When the band of the bend of CH bonded to two C and Hf (mixed with the C-C stretch of CH bonded to two C and Hf; the highest in wavenumber of 6 such; 2 modes per cell) at the reacting site after the step O-H* + O-Hf(C5H5)(NMe2)2* → (O)2Hf(C5H5)(NMe2)* + HNMe2 (earlier: HfCp(NMe2)3 binds at O-H and loses NMe2 as HNMe2) on SiO2 (amorphous, surface OH: 4.1 nm⁻²) (in-plane cell area of 1.5 nm²) is calculated with r2SCAN+rVV10 (remark: one small patch, and a learned potential made the glass; the product may have lower forms), the band composition (share of the assigned motion) is 49 %.

When the band of the rock of CH3 bonded to Si (mixed with the wag of SiH2 bonded to C and Ge; 2 modes per cell) at the reacting site after the step SiH3CH3(g) → SiH2CH3* + H* (at the two atoms of one dimer (bare Si and bare Ge)) on clean Si(001)-2×1 (2.4 nm² cell) is calculated with r2SCAN+rVV10 (remark: the product may have lower forms), the band composition (share of the assigned motion) is 61 %.